DFT results

Formula, System, Method, Remark, Result
grain-boundary diffusion of Si along the (11-23)[1-100] symmetric tilt boundary of hcp Ru, -, DFT (PBEsol), the same calculation in r2SCAN missed its lab check, migration barrier of the pair of substitutional Si and a vacancy on Ru sites (along [1-100]) 1.46 eV; migration barrier of the pair of substitutional Si and a vacancy on Ru sites (along [11-2-2]) 1.46 eV; migration barrier of the Si interstitial or interstitialcy (along [1-100]) 0.98 eV; migration barrier of the Si interstitial or interstitialcy (along [11-2-2]) 2.09 eV
Si diffusion along the coincidence interface of Ru(0001) with Si-terminated 3C-SiC(111), "matched at 4:3 surface cells, rotated by 30°, SiC strained by 1.4% and 1.4%", DFT (PBEsol), the same calculation in r2SCAN missed its lab check; an idealized interface, migration barrier of the pair of substitutional Si and a vacancy on Ru sites (along [2-1-10]) 1.37 eV; migration barrier of the pair of substitutional Si and a vacancy on Ru sites (along [01-10]) 1.37 eV; migration barrier of the Si interstitial or interstitialcy (along [2-1-10]) 1.33 eV; migration barrier of the Si interstitial or interstitialcy (along [01-10]) 1.33 eV